GeS2, sheet, +0.8% biaxial strain in its plane; SevenNet-l3i5 (machine-learned potential); energy relative to the unstrained structure 0.919 meV/atom; mean in-plane stress (σ$_{xx}$ + σ$_{yy}$)/2 (negative in compression) 0.443 N/m